Simulation summary

Task: estimate the DFT (PBEsol) result for Mn2TeSe (R-3m).
Answer: wavenumber of the lowest-lying optical phonon at the Brillouin zone centre (negative if imaginary) 79.61 1/cm

Q: What does PET-OMat-S (machine-learned potential) give for WTi₃ (P2/m, #10)?
A: The V/N is 16.7 Å³/atom.

Task: estimate the DFT (PBEsol) result for zinc-blende InAs (F-43m) (-1.5% uniaxial strain along [111]).
Answer: E_strain 1.616 meV/atom and uniaxial stress (tension positive) -1.264 GPa

Q: What does PET-MAD-S 1.6 (machine-learned potential) give for ordered Sn₀.₂₅Si₀.₂₅Ge₀.₅O₂ (P2/m, #10) (+3.38% shear deformation between [001] and [010])?
A: The wavenumber of the lowest-lying optical phonon at the Brillouin zone centre (negative if imaginary) is 149.0 1/cm.

Task: estimate the PET-MAD-S 1.6+D3(BJ) (machine-learned potential) result for Cd₇S₅Se₂ (R3m, #160) (uniaxially strained by +1% along [11̄00]).
Answer: E_strain 0.314 meV/atom and uniaxial stress (tension positive) 0.410 GPa

Q: What does DFT (PBE) give for Sc2Al5BN8 (P3m1)?
A: The V/N is 11.1 Å³/atom.

Q: What does GW (G0W0 from PBE) give for Sn₂PtS₄Se₂ (P3m1, #156) (at 1 gigapascals)?
A: The calculated E_gap is 0.63 eV.

Q: What does DFT (PBEsol) give for hexagonal close-packed Ti?
A: The density of electronic states g(E) within roughly 0.2 eV on either side of the Fermi level is 1.101 states/eV per atom and the mean carrier speed at the Fermi energy is 2.701 10⁵ m/s.

Q: What does WC give for orthorhombic Ba₂In₂O₅ (uniaxially strained by -2% along [100]) (remark: doubtful)?
A: The directionally averaged hole effective mass (harmonic mean) is 0.771 m_e.

Task: estimate the DFT (PBE) result for ordered Sn₀.₅Ge₀.₅Si₂N₄ (Pm, #6) (+2.4% strain along [100], no Poisson relaxation).
Answer: mean NN distance 1.783 Å, min. Sn–1NN distance 1.960 Å and maximum first-shell bond length around tin 2.049 Å

Q: What does MACE-MPA-0 (machine-learned potential) give for ordered W₀.₅Mo₀.₅S₀.₅Se₁.₅ (P3m1, #156) (remark: doubtful: it includes the strain energy of another functional's geometry)?
A: The formation energy is -0.64 eV per atom.

Q: What does DFT (PBEsol) give for ordered Ta₀.₂₅Nb₀.₇₅O₂ (Cmmm, #65)?
A: The maximum first-shell bond length around niobium is 2.077 Å.